Calculated properties

Crystal & Symmetry & System & Theory & Remark & Result \\
\hline
monoclinic ZrO2 & P21/c & La on Zr's site next to Sc on Zr's site, charge -1, spin 1/2, about C1 symmetry, nucleus: Zr with 7 O at 2.02 to 2.37 Å, 2.09 Å from the atom with the most spin & DD-PBE0 on HSE06 geometries & this charge is never the stable one & quadrupolar coupling constant of ⁹¹Zr -44.0 MHz; Voronoi spin population of the atom -0.017 electrons \\
ordered Hf$_{0.5}$Zr$_{0.5}$O$_2$ & Pc, No. 7 & Cr replacing Hf, polar orthorhombic phase, Hf and Zr in alternate (001) planes, charge -2, spin 2, about C1 symmetry, nucleus: Zr with 7 O at 2.05 to 2.24 Å, 3.39 Å from the atom with the most spin & r²SCAN on HSE06 geometries & not checked against measurements & quadrupolar coupling constant of ⁹¹Zr -20.4 MHz \\